Simulation summary

DFT (r2SCAN) gives orthorhombic Co3Fe3MnPt (space group Pmm2, orthorhombic) (1:1 superlattice) an average DOS within approximately ±0.4 eV of the Fermi level of 0.597 states/eV per atom, a spin polarization ratio near the Fermi energy of -38.16 % and a largest atomic spin magnetic moment of 3.032 μ_B.